Computed values

## ZrTi3Si4 [Pm], Al substituting for Si (site 1 of 4), 12.5% Al
PBE+D2 results
mean density of states in a window of roughly ±0.4 eV centred on EF: 0.433 states/eV per atom

## Mo3Ag2(100) surface [#12], 6.8-Å-thick slab
DFT (LDA) results
E_vac − EF: 4.67 eV

## zinc-blende AlAs [F-43m], (110) surface, 10.1 Å film
PBE0@PBE results
ionization potential: 6.10 eV
experiment: AlAs (F-43m): ionisation energy 6 eV

## WSiC2 [#156]
DFT (LDA) results
remark: doubtful: it includes the strain energy of another functional's geometry
ΔEf: 0.32 eV/atom

## 3C-SiC [F-43m], (110) surface, 10.8 Å film, hydrogen-capped
DFT-r2SCAN results
electron affinity: 3.11 eV

## In2GaAl2N5 [Imm2]
DFT-PBEsol results
cell parameter a: 3.265 Å
b-axis lattice constant: 16.59 Å
lattice constant c: 4.597 Å
density ρ: 5.649 g/cm^3
average nearest-neighbor distance: 1.948 Å
average nearest-neighbor distance around In (CN = 4): 2.130 Å

## GeSb2Se2Te2 [#160], 2D sheet, 1-layer slab
SCAN results
theoretical energy gap: 0.69 eV

## FeCoPd2 [#47]
DFT-PBE results
mean density of states in a window of roughly ±0.2 eV centred on EF: 0.981 states/eV per atom
average Fermi velocity: 2.809 10⁵ m/s
spin polarization near the Fermi level: -70.98 %
largest local magnetic moment (spin contribution): 3.054 μB